First-principles data

PET-OMAD-S (machine-learned potential) predicts that Ga2InSbAs2 in Cm has a bulk modulus of 54 GPa.

SOGGA gives Au2AgPSe4 in I222 (at 1.5 GPa) (remark: without LO-TO splitting) a highest zone-center phonon frequency of 394 cm⁻¹.

OFR2 predicts that Al2Cr7 in P-3m1 has a density of states within about 0.2 eV of the Fermi level of 0.748 states/eV per atom.

DFT (PBEsol) gives Hg2SiSe3S in P1 a bulk modulus of 35 GPa.

PET-OMat-S (machine-learned potential) predicts that HfRuCoP2 in I-4m2 has a bulk modulus of 205 GPa.

DFT (r2SCAN) gives Al5Zn in P-6m2 a resistivity times mean free path, ρλ (along c) of 6.689 10⁻¹⁶ Ω m².

r2SCAN+SOC predicts that Ti4CuAl5 in P-6m2 has a density of states within about 0.2 eV of the Fermi level of 0.862 states/eV per atom.

DFT (r2SCAN) gives NaO2Cl in C2/c a volume of 14.7 Å³ per atom.